[HSE06 (partly with r²SCAN force constants) + T-matrix and Boltzmann transport] 4H-carborundum [P63mc, no. 186], substitutional Hf impurity at the C site, 4H structure, Hf relaxed to an interstitial-like position next to the vacant hexagonal carbon site, defect charge +2, 1×10²⁰ defects per cm³, excluding scattering by free carriers (remark: the same calculation in r2SCAN missed its lab check on dopants that give free carriers; the defect's scattering is probably a little low; from a small supercell, whose images affect the defect strongly): lattice thermal conductivity perpendicular to the c axis at 300 K = 99.3 W/mK, lattice thermal conductivity along the c axis at 300 K = 93.3 W/mK
[PBEsol (partly with r²SCAN force constants) + T-matrix and Boltzmann transport] c-boron monoarsenide, substitutional Al impurity at the B site, charge state q = 0 (remark: the same calculation in r2SCAN missed its lab check): phonon thermal conductivity at 300 K and a defect density of 1 × 10¹⁷ cm⁻³ = 1240 W/mK, lattice thermal conductivity at 300 K for a defect concentration of 1 × 10¹⁸ cm⁻³ = 1090 W/mK, κ_lat(300 K) at a defect concentration of 1×10¹⁹ cm⁻³ = 578 W/mK, κ_latt(300 K) at a defect concentration of 1×10²⁰ cm⁻³ = 186 W/mK, phonon heat conductivity for 1 × 10²¹ defects per cubic centimeter at 300 K = 68.8 W/mK
[HSE06 (partly with r²SCAN force constants) + T-matrix and Boltzmann transport] zinc-blende InAs [F-43m], B on As's site, charge -2, no free-carrier scattering (remark: the same calculation in r2SCAN missed its lab check on dopants that give free carriers; the defect's scattering is probably a little low): phonon thermal conductivity at 300 K and a defect density of 1 × 10¹⁷ cm⁻³ = 27.2 W/mK, lattice thermal conductivity at 300 K for a defect concentration of 1 × 10¹⁸ cm⁻³ = 27.1 W/mK, κ_lat(300 K) at a defect concentration of 1×10¹⁹ cm⁻³ = 26.2 W/mK, κ_latt(300 K) at a defect concentration of 1×10²⁰ cm⁻³ = 20.7 W/mK, phonon heat conductivity for 1 × 10²¹ defects per cubic centimeter at 300 K = 10.7 W/mK
[PBEsol (partly with r²SCAN force constants) + T-matrix and Boltzmann transport] c-boron monophosphide, substitutional Be impurity at the B site, defect charge -1, carrier-phonon scattering not included (remark: the same calculation in r2SCAN missed its lab check on dopants that give free carriers): phonon thermal conductivity at 300 K and a defect density of 1 × 10¹⁷ cm⁻³ = 495 W/mK, lattice thermal conductivity at 300 K for a defect concentration of 1 × 10¹⁸ cm⁻³ = 492 W/mK, κ_lat(300 K) at a defect concentration of 1×10¹⁹ cm⁻³ = 467 W/mK, κ_latt(300 K) at a defect concentration of 1×10²⁰ cm⁻³ = 345 W/mK, phonon heat conductivity for 1 × 10²¹ defects per cubic centimeter at 300 K = 160 W/mK
[r²SCAN + T-matrix and Boltzmann transport] β-trisilicon tetranitride, substitutional Ti impurity at the Si site, neutral defect, directionally averaged (remark: this method missed its lab check; this method makes the pure crystal's conductivity far too high): phonon thermal conductivity at 300 K and a defect density of 1 × 10¹⁷ cm⁻³ = 205 W/mK, lattice thermal conductivity at 300 K for a defect concentration of 1 × 10¹⁸ cm⁻³ = 202 W/mK, κ_lat(300 K) at a defect concentration of 1×10¹⁹ cm⁻³ = 179 W/mK, κ_latt(300 K) at a defect concentration of 1×10²⁰ cm⁻³ = 107 W/mK, phonon heat conductivity for 1 × 10²¹ defects per cubic centimeter at 300 K = 43.6 W/mK
[HSE06 (partly with r²SCAN force constants) + T-matrix and Boltzmann transport] zinc-blende Ge0.5Si0.5 [F-43m, no. 216], substitutional Zn impurity at the Ge site, ordered model, q = -2, n_def = 1×10²⁰ cm⁻³, without phonon-carrier scattering (remark: the same calculation in r2SCAN missed its lab check on dopants that give free carriers; the real, disordered material conducts heat much less well): κ_lat at 300 K with the defects modeled as pure mass disorder = 130 W/mK, LTC at 300 K with the defect modelled solely by changes in interatomic force constants = 81.8 W/mK
[r²SCAN + T-matrix and Boltzmann transport] wurtzite GaN [P63mc], interstitial H, charge -1, no free-carrier scattering, 1e20 defects/cm³, averaged over directions (remark: this method missed its lab check on dopants that give free carriers; the defect's scattering is probably a little low): lattice thermal conductivity κL at 300 K with the defect modeled as a massless force-constant perturbation = 159 W/mK
[PBEsol (partly with r²SCAN force constants) + T-matrix and Boltzmann transport] BN [F-43m], interstitial Al, charge +3, no free-carrier scattering, 1e20 defects/cm³ (remark: the same calculation in r2SCAN missed its lab check on dopants that give free carriers; the defect's scattering is probably a little low): lattice thermal conductivity κL at 300 K with the defect modeled as a massless force-constant perturbation = 354 W/mK
[HSE06 (partly with r²SCAN force constants) + T-matrix and Boltzmann transport] diamond (carbon), Ba substitutional, charge state q = 0 (remark: the same calculation in r2SCAN missed its lab check; rough, as it's largely extrapolated to long waves; from a small supercell, whose images affect the defect strongly): phonon heat conductivity for 1 × 10²¹ defects per cubic centimeter at 300 K = 98.6 W/mK
[r²SCAN + T-matrix and Boltzmann transport] magnesium monoxide [Fm-3m, no. 225], substitutional Ce impurity at the Mg site, 1×10²⁰ cm⁻³ of defects in the +2 charge state, neglecting phonon-carrier scattering (remark: this method missed its lab check on dopants that give free carriers): κ_lat at 300 K with the defects modeled as pure mass disorder = 43.0 W/mK
[r²SCAN + T-matrix and Boltzmann transport] bixbyite indium sesquioxide, substitutional Co impurity at the In site, indium site of S6 point symmetry, uncharged, [defect] = 1 × 10²⁶ m⁻³ (remark: this method missed its lab check): κph at 300 K for a 20 nm phonon-boundary scattering length = 3.62 W/mK, κph at 300 K for a 100 nm phonon-boundary scattering length = 6.05 W/mK, κph at 300 K for a 1000 nm phonon-boundary scattering length = 10.2 W/mK
[HSE06 (partly with r²SCAN force constants) + T-matrix and Boltzmann transport] cubic gallium monophosphide, H interstitial, 1×10²⁰ cm⁻³ of defects in the -1 charge state, neglecting phonon-carrier scattering (remark: the same calculation in r2SCAN missed its lab check on dopants that give free carriers; the defect's scattering is probably a little low; may not be converged in the phonon mesh): lattice thermal conductivity κL at 300 K with the defect modeled as a massless force-constant perturbation = 41.9 W/mK
[PBEsol (partly with r²SCAN force constants) + T-matrix and Boltzmann transport] monoclinic ZrO2 [P21/c], interstitial H, charge +1, no free-carrier scattering, averaged over directions (remark: the same calculation in r2SCAN missed its lab check on dopants that give free carriers; the defect's scattering is probably a little low; the host's anharmonic force constants fit less well than usual): phonon thermal conductivity at 300 K and a defect density of 1 × 10¹⁷ cm⁻³ = 10.7 W/mK, lattice thermal conductivity at 300 K for a defect concentration of 1 × 10¹⁸ cm⁻³ = 10.7 W/mK, κ_lat(300 K) at a defect concentration of 1×10¹⁹ cm⁻³ = 10.7 W/mK, κ_latt(300 K) at a defect concentration of 1×10²⁰ cm⁻³ = 10.3 W/mK, phonon heat conductivity for 1 × 10²¹ defects per cubic centimeter at 300 K = 8.24 W/mK
[PBEsol (partly with r²SCAN force constants) + T-matrix and Boltzmann transport] IGZO [R3m, no. 160], substitutional Co impurity at the Ga site, ordered model, q = 0, 2 unpaired e⁻, defect density 1e20 cm⁻³, orientational average (remark: the same calculation in r2SCAN missed its lab check; leaves out scattering by the defect's spin or reorientation; the real, disordered material conducts heat much less well): κph at 300 K for a 20 nm phonon-boundary scattering length = 5.34 W/mK, κph at 300 K for a 100 nm phonon-boundary scattering length = 9.57 W/mK, κph at 300 K for a 1000 nm phonon-boundary scattering length = 16.3 W/mK
[PBEsol (partly with r²SCAN force constants) + T-matrix and Boltzmann transport] alpha-aluminium oxide [R-3c, no. 167], C interstitial, q = +4, defect density 1×10²⁰ cm⁻³, without phonon-carrier scattering, orientational average (remark: the same calculation in r2SCAN missed its lab check on dopants that give free carriers; the defect's scattering is probably a little low): lattice thermal conductivity κL at 300 K with the defect modeled as a massless force-constant perturbation = 27.5 W/mK
[HSE06 (partly with r²SCAN force constants) + T-matrix and Boltzmann transport] alpha-Ga2O3 [R-3c], Mg on Ga's site, charge -1, no free-carrier scattering, 1e20 defects/cm³, averaged over directions (remark: the same calculation in r2SCAN missed its lab check on dopants that give free carriers; the defect's scattering is probably a little low): κph at 300 K for a 20 nm phonon-boundary scattering length = 5.49 W/mK, κph at 300 K for a 100 nm phonon-boundary scattering length = 8.35 W/mK, κph at 300 K for a 1000 nm phonon-boundary scattering length = 12.1 W/mK
[r²SCAN + T-matrix and Boltzmann transport] diamond-cubic germanium, Mo substitutional, charge state 0, 2 unpaired spins, defect concentration 1e20 cm⁻³ (remark: this method missed its lab check; leaves out scattering by the defect's spin or reorientation): κph at 300 K for a 20 nm phonon-boundary scattering length = 6.95 W/mK, κph at 300 K for a 100 nm phonon-boundary scattering length = 13.6 W/mK, κph at 300 K for a 1000 nm phonon-boundary scattering length = 23.5 W/mK
[PBEsol (partly with r²SCAN force constants) + T-matrix and Boltzmann transport] zinc-blende indium monophosphide [F-43m, no. 216], substitutional Pb impurity at the In site, 1×10²⁰ cm⁻³ of defects in the +1 charge state, neglecting phonon-carrier scattering (remark: the same calculation in r2SCAN missed its lab check on dopants that give free carriers; the defect's scattering is probably a little low): LTC at 300 K with the defect modelled solely by changes in interatomic force constants = 44.1 W/mK
[HSE06 (partly with r²SCAN force constants) + T-matrix and Boltzmann transport] monoclinic hafnium dioxide, substitutional Al impurity at the Hf site, q = -1, defect density 1×10²⁰ cm⁻³, without phonon-carrier scattering, orientational average (remark: the same calculation in r2SCAN missed its lab check on dopants that give free carriers; the host's anharmonic force constants fit less well than usual): κ_lat at 300 K with the defects modeled as pure mass disorder = 12.2 W/mK
[HSE06 (partly with r²SCAN force constants) + T-matrix and Boltzmann transport] zinc-blende aluminium arsenide, substitutional Ge impurity at the Al site, 1×10²⁰ cm⁻³ of defects in the +1 charge state, neglecting phonon-carrier scattering (remark: the same calculation in r2SCAN missed its lab check on dopants that give free carriers; the defect's scattering is probably a little low): κph at 300 K for a 20 nm phonon-boundary scattering length = 8.41 W/mK, κph at 300 K for a 100 nm phonon-boundary scattering length = 20.9 W/mK, κph at 300 K for a 1000 nm phonon-boundary scattering length = 42.5 W/mK
[PBEsol (partly with r²SCAN force constants) + T-matrix and Boltzmann transport] c-elemental silicon, C interstitial, charge state q = 0 (remark: the same calculation in r2SCAN missed its lab check; rough, as it's largely extrapolated to long waves; rough, as its electronic state depends on the k-points; rough, as it relaxed to another structure than r2SCAN's; that move may be an artifact of one k-point; rough, as its distortion may be an artifact of one k-point): phonon heat conductivity for 1 × 10²¹ defects per cubic centimeter at 300 K = 15.7 W/mK
[HSE06 (partly with r²SCAN force constants) + T-matrix and Boltzmann transport] w-aluminium nitride, substitutional Se impurity at the N site, q = +1, defect density 1×10²⁰ cm⁻³, without phonon-carrier scattering, orientational average (remark: the same calculation in r2SCAN missed its lab check on dopants that give free carriers): κ_lat at 300 K with the defects modeled as pure mass disorder = 160 W/mK
[HSE06 (partly with r²SCAN force constants) + T-matrix and Boltzmann transport] rutile germanium oxide, substitutional Ga impurity at the Ge site, q = -1, defect density 1×10²⁰ cm⁻³, without phonon-carrier scattering, orientational average (remark: the same calculation in r2SCAN missed its lab check on dopants that give free carriers): κ_lat at 300 K with the defects modeled as pure mass disorder = 52.4 W/mK
[r²SCAN + T-matrix and Boltzmann transport] zinc-blende aluminum monophosphide, Si interstitial, defect charge +2, carrier-phonon scattering not included (remark: this method missed its lab check on dopants that give free carriers; the defect's scattering is probably a little low; rough, as an atom is too loosely held to be harmonic): phonon thermal conductivity at 300 K and a defect density of 1 × 10¹⁷ cm⁻³ = 105 W/mK, lattice thermal conductivity at 300 K for a defect concentration of 1 × 10¹⁸ cm⁻³ = 101 W/mK, κ_lat(300 K) at a defect concentration of 1×10¹⁹ cm⁻³ = 83.6 W/mK, κ_latt(300 K) at a defect concentration of 1×10²⁰ cm⁻³ = 38.9 W/mK, phonon heat conductivity for 1 × 10²¹ defects per cubic centimeter at 300 K = 10.8 W/mK